{"compound": "a 6-atom Rh cluster on TiN(111), with a full layer of NH in the places of the next N", "system": "unreacted with the surface", "method": "RPBE", "remark": "the same calculation in r2SCAN+rVV10 missed its lab check; a lower flat form between the capping groups may have been missed; rests on an intact structure that is metastable against reacting with the surface; an idealized termination", "energy of the heaped or upright form less the flat-lying form [eV]": -1.68}
{"compound": "a 2-atom W cluster on α-cristobalite SiO2(101) with 4.9 F per nm²", "system": "unreacted with the surface", "method": "HSE06+D3(BJ)//r²SCAN+rVV10", "remark": "the same calculation in r2SCAN+rVV10 missed its lab check; rests on an intact structure that is metastable against reacting with the surface; the flat form isn't level", "energy of the heaped or upright form less the flat-lying form [eV]": 0.49}
{"compound": "Co_5 supported on non-terminated Si(100) with a p(2×2) buckled-dimer structure", "system": "unreacted with the surface", "method": "r²SCAN+rVV10", "remark": "this method missed its lab check; an atom lies within the surface; rests on an intact structure that is metastable against reacting with the surface; its magnetic state differs between methods; the flat form isn't level", "energy of the heaped or upright form less the flat-lying form [eV]": -0.21}